Computed values

DFT-PBE predicts that In2GaAlAs4 (Pmm2, No. 25) has a calculated gap between the highest occupied and lowest unoccupied levels of 0.085 eV.
DFT-r2SCAN gives a substitutional vanadium impurity at the Ti site in TiTaSi4 (F222, No. 22) (1 out of 6) a substitutional energy of 0.67 eV.